First-principles data

DFT-PBEsol gives AgZnNbO4 (space group C2) (C2 order) (remark: doubtful) a harmonic mean of the directional hole effective masses of 3.498 m₀.